Simulation summary

Within PET-OMAD-S (machine-learned potential), MgCdPbZnSe4 [I-4] (+2% uniaxial strain along [110]) is found to have an E(ε) − E(0) of 0.309 meV per atom and a σ_uniaxial (tensile > 0) of 0.132 GPa.